DFT results

[hybrid DFT (HSE06)] Mg3Al2Se6 (R3, rhombohedral), neutral selenium vacancy (V_Se) (site 1 of 4), vs. pure elements, 33 atoms/cell (remark: doubtful: it includes the strain energy of another functional's geometry): defect formation energy = 3.98 eV
[hybrid DFT (HSE06)] MgNb2O6 (P2_1/c, monoclinic), neutral interstitial oxygen (O_i), vs. pure elements, 36 atoms/cell (remark: doubtful: it includes the strain energy of another functional's geometry): defect formation energy = 1.77 eV
[GAM] VPd4Cu3 (Pmma, orthorhombic), neutral antisite palladium on the vanadium sublattice (Pd_V), vs. pure elements, 32 atoms/cell (remark: doubtful: it includes the strain energy of another functional's geometry): defect formation energy = -0.63 eV
[PET-MAD-S 1.6 (machine-learned potential)] Hf2Zr3C2N3 (Cm, monoclinic), neutral nitrogen vacancy (V_N) (site 2 of 3), vs. pure elements, 30 atoms/cell: defect formation energy = 3.27 eV
[hybrid DFT (HSE06)] ordered CdS0.25Se0.75 (Pm, monoclinic), neutral interstitial cadmium (Cd_i), vs. pure elements, 32 atoms/cell (remark: doubtful: it includes the strain energy of another functional's geometry): defect formation energy = 2.32 eV
[r²SCAN+SOC] In6NAs5 (Cm, monoclinic), neutral arsenic vacancy (V_As) (site 2 of 3), vs. pure elements, 36 atoms/cell (remark: doubtful: it includes the strain energy of another functional's geometry): defect formation energy = 2.27 eV
[DFT (LDA)] SrAu6Ga4 (P-6m2, hexagonal), neutral gold vacancy (V_Au) (4-fold site), vs. pure elements, 33 atoms/cell (remark: doubtful: it includes the strain energy of another functional's geometry): defect formation energy = 1.33 eV
[r²SCAN+SOC] Y2Pd5Ag (I4/mmm, tetragonal), neutral antisite yttrium on the silver sublattice (Y_Ag), vs. pure elements, 32 atoms/cell (remark: doubtful: it includes the strain energy of another functional's geometry): defect formation energy = 1.21 eV